Calculated properties

With vdW-DF, we obtain for LaAg5 in F-43m a density of states within about 0.2 eV of the Fermi level of 0.623 states/eV per atom.
With PBEsol+SOC, we obtain for Ni8Sn in I4/mmm a net moment of 0.3 μB per atom.
With r2SCAN, we obtain for Al2BPAs2 in P3m1 (-1% biaxial strain parallel to (0001)) a strain normal to the (0001) plane of 0.424 %.
With HSE06, we obtain for Rb2AgNbO4 in I-4 an energy of formation of -1.9 eV per atom.
Calculations on InGaNAs in R3m with HSE06 yield a volume of 19 Å³ per atom.
Calculations on Ru2Pt3 in R-3m with BEEF-vdW yield a density of states within about 0.2 eV of the Fermi level of 1.125 states/eV per atom.
With PET-OMAD-S (machine-learned potential), we obtain for rhombohedral β-CuCNS an energy of formation of 0.1 eV per atom.
With PBEsol, we obtain for LiInSb in P-3m1 a volume of 27 Å³ per atom.
Calculations on Ni2PdSn in I4/mmm (using the Ni2AuSn cell parameters) with r2SCAN yield a mean distance to the nearest neighbour of 2.676 Å and a mean distance from the Pd site to its 13 nearest neighbours of 2.791 Å.
With r2SCAN, we obtain for CsRbAl2S4 in C2 a lowest optical phonon at the zone centre (negative if imaginary) of 36.17 cm⁻¹, a mean electronic relative permittivity of 3.235 and a long-wavelength refractive index (mean over directions) of 1.799.
With PET-OMat-S (machine-learned potential), we obtain for Ir2PdAl3 in P4/mmm (remark: without LO-TO splitting) a top optical phonon of 399 cm⁻¹.
Calculations on Pd5Sn7 in I4mm (uniaxially strained by -3% along [100]) with PET-OMat-S (machine-learned potential) yield a lowest optical phonon at the zone centre (negative if imaginary) of 51.47 cm⁻¹.
Calculations on ZrV3C4 in Pmmm with PBEsol yield a density of states within about 0.2 eV of the Fermi level of 0.494 states/eV per atom, a shear modulus (Hill average) of 178.3 GPa, a Young's modulus (Hill average) of 443.4 GPa, a Poisson's ratio (Hill average) of 0.243, a longitudinal speed of sound in a polycrystal of 9.195 km/s and a transverse speed of sound in a polycrystal of 5.354 km/s.
With PET-OMat-S (machine-learned potential), we obtain for HfZrAuZn in P4mm a bulk modulus of 112 GPa.
With r2SCAN-L, we obtain for TiAg3 in P63/mmc (-2% biaxial strain in the (0001) plane) a net moment of 0.4 μB per atom.
With HSE06+BSE, we obtain for ordered Hf0.75Ti0.25O2 in Immm a binding energy of the lowest direct exciton of 0.721 eV and a refractive index at 589 nm with excitons of 2.229.
With HSE06, we obtain for TaV3N4 in Cmm2 (remark: doubtful: it includes the strain energy of another functional's geometry) an energy of formation of -1.3 eV per atom.
With HISS, we obtain for ZrAuCu4 in F-43m (+1.6% biaxial strain parallel to (111)) a volume of 14 Å³ per atom.
Calculations on Zr6CuIn in Pm-3 with r2SCAN+SOC yield an energy of formation of -0.1 eV per atom.
Calculations on ordered AlP0.75Sb0.25 in P3m1 with GFN1-xTB (tight binding) yield a volume of 22 Å³ per atom.
With HSE06, we obtain for Ba2SnPbO6 in C2/m (+2% uniaxial strain along [100]) a lattice constant a of 10.47 Å, a lattice constant b of 5.898 Å, a lattice constant c of 5.973 Å, a density of 7.764 g/cm³, a mean distance to the nearest neighbour of 2.211 Å and a shortest distance from Ba to its first shell of neighbours of 2.738 Å.
With r2SCAN, we obtain for Sr2CrO2Cl2 in I4/mmm (remark: not the ground state) a lowest optical phonon at the zone centre (negative if imaginary) of 93.30 cm⁻¹.
With HSE06, we obtain for Cs3Cl2Br in P-3m1 a volume of 46 Å³ per atom.
With r2SCAN+D3(BJ), we obtain for Pd3Ag in C2/m a calculated band gap of 0.0 eV.